Simulation summary

RPBE on r2SCAN geometries gives Ca_Sc in Al3Sc (scandium trialuminide) (space group Pm-3m) (remark: not checked against measurements) a solution energy (against bulk Ca and bulk Sc) of 1.36 eV.

HSE06 predicts that Ca on Y's site next to a vacancy of O in cubic Y2O3 (space group Ia-3) (in its lowest form at each charge) (remark: the supercell may bias an open shell's anisotropy; not checked against measurements) has a slope of the formation energy with tensile biaxial strain in the (001) plane (charge 0, minimum over orientations) of -28 meV/%, a slope of the formation energy with tensile biaxial strain in the (001) plane (charge 0, maximum over orientations) of -23 meV/%, a slope of the formation energy with tensile strain under uniaxial stress along [110] (charge 0, minimum over orientations) of -15 meV/% and a slope of the formation energy with tensile strain under uniaxial stress along [110] (charge 0, maximum over orientations) of -4 meV/%.

r2SCAN predicts that an In atom (bonded to 4 O and 1 H; to 4 O without the defect; 1.86 Å from the defect) at an O vacancy holding two H (charge +2; as one H on metal and a hydroxyl; the missing O was bonded to 1 In and 3 Zn; nearest metals Zn at 1.7 Å, In at 1.9 Å, Zn at 2.2 Å, Zn at 2.7 Å and In at 3.3 Å) in amorphous In-Zn oxide (In:Zn = 1:2) (remark: such values missed their lab check, which had only other elements; a learned potential made the glass) has a quadrupole coupling C_Q of ¹¹⁵In of -172 MHz and a field-gradient asymmetry η of 0.76.

r2SCAN on HSE06 geometries predicts that a nearest-neighbor Ga_Si–Co_i pair in diamond cubic elemental silicon (space group Fd-3m) (charge 0, spin 1, about C3v symmetry, nucleus: Si with 4 Si at 2.36 to 2.39 Å and 1 Co at 2.75 Å, 2.75 Å from the atom with the most spin, mean of 3 alike) (remark: the isotropic part lacks core polarization) has an isotropic ²⁹Si hyperfine coupling a of -9.09 MHz and an axial ²⁹Si hyperfine coupling b (A∥ = a + 2b) of -0.95 MHz.

DD-PBE0 on HSE06 geometries gives Li on Al's site next to Si on Al's site in wurtzite AlN (space group P63mc) (charge 0, spin 1/2, about C1 symmetry, nucleus: N with 4 Al at 1.89 to 1.90 Å, 2.88 Å from the atom with the most spin) an isotropic ¹⁴N hyperfine coupling a of 3.64 MHz, an axial ¹⁴N hyperfine coupling b (A∥ = a + 2b) of 2.48 MHz, a quadrupole coupling eQVzz/h of ¹⁴N of 0.28 MHz and a net spin on the atom (in its Voronoi cell) of 0.043 electrons.

PBEsol predicts that the band of the C-C stretch of CH bonded to two C and Ir (mixed with the bend of CH bonded to two C and Ir; the 2nd highest in wavenumber of 3 such; one mode per cell) at the reacting site after the step RuCp2 → Ru(C5H5)* + C5H5* on bare iridium (111) substrate (1.0 nm² cell) (remark: such values missed their lab check in r2SCAN+rVV10; the product may have lower forms) has a harmonic wavenumber of 1249 cm-1.

r2SCAN on HSE06 geometries predicts that O on C's site next to a vacancy of C in C (space group Fd-3m) (charge +1, spin 1/2, about Cs symmetry, nucleus: C with 4 C at 1.53 to 1.55 Å, 2.42 Å from the atom with the most spin, mean of 2 alike, the lower in isotropic coupling's size of 2 such) (remark: may be spin-contaminated) has a net spin on the atom (in its Voronoi cell) of 0.037 electrons.

ωB97M-V/SMD//B3LYP-D4 gives the aqueous cleavage of the Zr-O bond of Zr(OH)3-OZr(OH)3 (a cluster model of ZrO2) by HF2⁻ (2 further explicit waters, etchant at 1 mol/L, a path on which the metal first binds the new group) (remark: this method missed its lab check; the metal has fewer neighbors than in many solids, so may react far more easily than its film; the metal may hold too few waters; ωB97M-V's barriers on metals are below measured ones; forms with a further bridge, which can be much lower, were left out) a gas-phase electronic part of the Gibbs energy barrier at 25 °C of 29.2 kJ/mol, a continuum solvation part of the Gibbs energy barrier at 25 °C of 27.1 kJ/mol, a zero-point part of the Gibbs energy barrier at 25 °C of 2.0 kJ/mol, a thermal enthalpy part of the Gibbs energy barrier at 25 °C of -3.1 kJ/mol and an entropic (-TΔS) part of the Gibbs energy barrier at 25 °C of 6.0 kJ/mol.